DFT results

crystal	symmetry	case	theory	remark	result
GeLiZn	P63/mmc	-	PBEsol	-	density of states within about 0.2 eV of the Fermi energy 0.219 states/eV per atom; Voigt–Reuss–Hill shear modulus 29.71 GPa; Young's modulus (Voigt–Reuss–Hill average) 76.18 GPa; C11 153.6 GPa; C12 43.13 GPa; C13 18.75 GPa
Al4AsPSb2	Cm	-	r²SCAN	-	cell volume per atom 25.3 A^3/atom
As2NbTa	Imm2	biaxially strained by +2.4% in the (001) plane	B1WC	doubtful: the k-points may have missed a band edge, or a crossing of bands	calculated E_g 0.25 eV
MgNb2Pt4Zn	R-3m	-	PBEsol	without LO-TO splitting	maximum zone-center phonon frequency (no LO-TO splitting) 355 cm^-1
Br3Ge	R-3	-	rev-vdW-DF2	-	calculated E_g 2.42 eV
IrNiP	P4/nmm	-	WC	-	density of states within about 0.2 eV of the Fermi energy 0.105 states/eV per atom
S2Sb	C2/m	biaxially strained by -3% in the (001) plane	r2SCAN+D3(BJ)	-	electron band mass 0.35 m₀
URuSb2	P4/nmm	-	PBEsol+SOC	doubtful	calculated E_g 0.00 eV
CaIn2SiO6	Cc	-3.6% biaxial strain in the (001) plane, other dimensions held	HSE06	-	calculated E_g 4.09 eV
Cs3FO4	I4/mmm	-	SevenNet-0 (machine-learned potential)	-	cell volume per atom 25.9 A^3/atom
Ba2MnTeO6	I4/mmm	-	PBEsol+DMFT	not the ground state	max. long-lived d moment (PM state) 4.788 μB; maximum equal-time d-shell moment 4.810 μB
As2CrZr6	P-62m	at 5 GPa	MS2	-	calculated E_g 0.00 eV
Ga2WZn	I-4m2	-	r²SCAN	without LO-TO splitting	maximum zone-center phonon frequency (no LO-TO splitting) 239 cm^-1
Au2Pd3Ti	Cmmm	-	r2SCAN+rVV10	-	density of states within about 0.2 eV of the Fermi energy 0.445 states/eV per atom
Fe5Mn2Ti	I4/mmm	-	PBEsol+DMFT	-	max. long-lived d moment (PM state) 2.978 μB; maximum equal-time d-shell moment 3.321 μB
La2NiAs	Pnma	-	r²SCAN	-	Θ_D (elastic) 238.1 K